Computed values

n = 3 Ruddlesden–Popper Sr₄Ti₃O₁₀ | HSE06 (on a learned potential's structures, which DFT didn't relax again where its forces were small, with any size correction from that potential's own relaxations, and in HSE06's lattice) | copper interstitial migration energy along the most favorable pathway (HSE06) 0.15 eV
Ir1 Mg2 Si1 [P6₃/mmc] | r2SCAN | volume per atom 17 A^3/atom